{"formula": "freestanding anatase (I41/amd) TiO2 (110) slab with 12 cation layers", "case": "25 Å² surface cell, 3 H2O added to each of the top and bottom faces", "xc": "LDA on r²SCAN+rVV10 geometries", "remark": "the same calculation in r2SCAN+rVV10 missed its lab check", "surface energy (mean of both faces, relative to the crystal and free H2O at 0 K) [J/m2]": -1.26, "energy change from the bare film (per H2O taken up, negative if favorable) [eV]": -1.418}